When Hf$_{0.5}$Zr$_{0.5}$O$_{2}$ in the tetragonal P42/nmc structure with Ca replacing 6.25% of the cations, charge-balanced by vacancies on 3.12% of the O sites (in-plane lattice fixed to the polar phase's (001) plane at -2% biaxial strain, most stable orientation of this phase, one Hf$_{15}$Zr$_{15}$Ca$_{2}$O$_{62}$ special quasirandom structure) is calculated with LDA (remark: the same calculation in r2SCAN+rVV10 missed its lab check; the tetragonal cell is distorted, and is tetragonal only on average), the mean static relative permittivity at constant strain is 28.6, the out-of-plane static dielectric constant at fixed strain, with the fourfold axis along the film normal is 24.4, the smallest principal static relative permittivity, strain-clamped is 23.7, the intermediate principal low-frequency dielectric constant at constant strain, ionic plus electronic is 26.1 and the largest principal low-frequency dielectric constant, clamped (fixed strain) is 35.9.
We ran rev-vdW-DF2 on an adlayer of tmm on Al-terminated RuAl(100) (1.07 nm² cell, tmm: trimethylenemethane) (remark: not checked against measurements; a forced packing, past saturation) and found that its average formation energy per adsorbed species at 4.7 per square nanometre, relative to CH$_{4}$ and H$_{2}$ in the gas phase is 3.83 eV and its average formation energy per adsorbed species at 5.6 per square nanometre, relative to CH$_{4}$ and H$_{2}$ in the gas phase is 4.52 eV.